Computed values

r2SCAN meta-GGA run on a-InGaZnO4 obtained at a quenching rate of 270 K ps⁻¹, Ga atom (with a share of the trapped electrons; neighbours O at 1.86, 1.93 and 1.97 Å; nearest metal In at 2.60 Å; 2.41 Å from the defect) at an O vacancy holding one H (charge -1; as H on metal; the missing O was bonded to 1 In, 1 Ga and 2 Zn; nearest metals Ga at 1.9 Å, Zn at 2.1 Å, In at 2.3 Å, Ga at 2.4 Å and Zn at 2.5 Å) (remark: a learned potential made the glass; metals trap two of the electrons, and in HSE06 such forms are almost never as stable as charge +1) finished: gain of s electrons in the atom's sphere (relative to the same atom without the defect) = 0.11
HSE06 hybrid DFT run on gallium mononitride (GaN), pair made of a boron substitutional on gallium and a boron substitutional on gallium, charge +1, spin 1/2, about C1 symmetry, nucleus: Ga with 4 N at 1.93 to 2.00 Å, 2.0 Å from the atom with the most spin finished: quadrupole coupling eQVzz/h of ⁶⁹Ga = 19.0 MHz, field-gradient asymmetry η = 0.41, net spin on the atom (in its Voronoi cell) = -0.006 electrons, net s spin on the atom (in its PAW sphere) = -0.005 electrons, net p spin on the atom (in its PAW sphere) = -0.011 electrons, net d spin on the atom (in its PAW sphere) = 0.007 electrons
ωB97X-D3(BJ) run on gaseous SiHClI⁻, singlet, anion of: chloroiodosilyl radical finished: Hirshfeld charge on the Si atom = -0.14 e, Hirshfeld charge on the H atom = -0.14 e, Hirshfeld charge on the Cl atom = -0.33 e, Hirshfeld charge on the I atom = -0.39 e
rev-vdW-DF2 run on SiF3I adsorbed on Ni-terminated δ-Ni2Si(100) (axes b < a < c) (remark: this method missed its lab check) finished: adsorption energy (negative if bound) = -0.79 eV, formation energy (against HF(g), SiH4(g), HI(g) and H2(g)) = -5.22 eV
r2SCAN+rVV10//rev-vdW-DF2 run on reaction MoCp(CO)2(NO)(g) + 3/2 N2H4(g) → Mo(s) + 4 HCN(g) + 3 CO(g) + 7/2 H2(g) (remark: this method missed its lab check, putting depositions too far uphill) finished: electronic reaction energy = 7.04 eV, reaction free energy with each gas at 1 bar (200 °C) = 0.32 eV, reaction free energy with each gas at 1 bar (300 °C) = -0.83 eV, reaction free energy with each gas at 1 bar (400 °C) = -1.98 eV
PBEsol ΔSCF on r2SCAN+rVV10 geometries run on monoclinic HfO2 (-111) surface after fluorination (18.3 × 10¹⁴ F atoms/cm²), I atom (in HfI3; bonded to Hf; one of 3 alike) of reacted HfI4 (split into HfI3 (on F) and I (on Hf)), at a coverage of 0.76/nm² (remark: its lab check passed, but had no case like this; the surface is metastable, as it has a lower form; other products may be lower) finished: core-level I 3d5/2 binding energy (from the vacuum level of the adsorbate-free surface, calibrated to one measured line) = 625.13 eV
r2SCAN meta-GGA run on planar-constrained layered hexagonal phase of AlN with 4.17% of the cations replaced by Ti and 4.17% of the anions by C, fully relaxed, single Al46Ti2C2N46 SQS (remark: not checked against measurements) finished: lattice constant a = 3.305 Å, lattice constant c = 4.163 Å
rev-vdW-DF2//r2SCAN+rVV10 run on fluorinated (-111) facet of m-ZrO2 carrying 18.0 F per square nanometre, reaction Zr(C2H5)2* + F* + Zn(C2H5)2(g) → Zr(C2H5)3* + ZnF(C2H5)(g) at a top Zr atom (originally bonded to already come out onto the surface, 6.4 Å from its site, and has 6 F), rebuilt surface geometry, in-plane cell area 1.33 nm² (remark: not checked against measurements; includes a rearrangement of the surface; the surface has many rebuilt forms, and lower ones may exist; the surface is metastable, as it has a lower form) finished: reaction energy of the ligand's uptake = 1.37 eV
HSE06 on r2SCAN+rVV10 geometries run on (Ga, Nb) co-doped monoclinic ZrO2 (P21/c) with 3.12% Ga and 3.12% Nb on the cation sites, fully relaxed, single Zr30GaNbO64 SQS (remark: not checked against measurements) finished: highest filled level relative to the polar Pca21 phase's (aligned at the anions) = 0.00 eV, lowest empty level relative to the polar Pca21 phase's (aligned at the anions) = -0.05 eV
HSE06 (relaxed in HSE06) run on interstitial O in amorphous In-Ga-Zn oxide (In:Ga:Zn = 3:1:2), at a site where it rests at charge 0 as a peroxide ion, with O bonded to Ga at 1.89 Å, In at 2.25 Å, and O bonded to In at 2.29 Å, In at 2.31 Å, Fermi level at the conduction band minimum, against ½O2 (remark: a learned potential made the glass; not checked against measurements, and a related check on crystals missed; one site in one model; a lower form of another sort isn't counted) finished: formation energy (charge -1) = 0.89 eV
r2SCAN+rVV10 run on free-standing (101) slab of tetragonal (P42/nmc) ZrO2 with 6 cation layers, indexed on a 3.6 × 3.6 × 5.2 Å cell, bare, doped with 1 Si for Zr per 45 Å² cell, dopants in the outermost cation layer (remark: not checked against measurements; the k-mesh can miss a band edge) finished: ionisation energy (face near the dopants) = 7.47 eV, ionisation energy (far face) = 6.67 eV, electron affinity (face near the dopants) = 3.71 eV, electron affinity (far face) = 2.90 eV, theoretical band gap (counting any surface states) = 3.8 eV
LC-ωPBE-D3(BJ)/SMD//B3LYP-D4 run on aqueous cleavage of the Si-O bond of Si(OSiH3)F2-OSiH3 (a cluster model of SiO2) by water (helped by acetic acid), plus 3 explicit H2O, etchant conc. 1 M, proceeding associatively (remark: this method missed its lab check) finished: Gibbs energy of the third intermediate relative to the separated reactants (adduct, 25 °C) = 38.9 kJ/mol, Gibbs energy of the fourth transition state relative to the separated reactants (Si-O breaks, 25 °C) = 43.2 kJ/mol, Gibbs energy of the product complex relative to the separated reactants (25 °C) = 29.6 kJ/mol